Q: What does r2SCAN give for the (14-50) surface of BaSnF6 (space group R-3) (ending in F (out of BaSnF2) over half a plane of F, half a plane of F, BaSnF (out of BaSnF2) and 2 F)?
A: The outer atoms move out from slab middle (F) is -0.04 Å.